First-principles data

* cubic Mn (Im3̄m), at 10 GPa: DFT (r2SCAN) (remark: doubtful: it includes the strain energy of another functional's geometry) enthalpy relative to the P63/mmc phase -79.26 meV atom⁻¹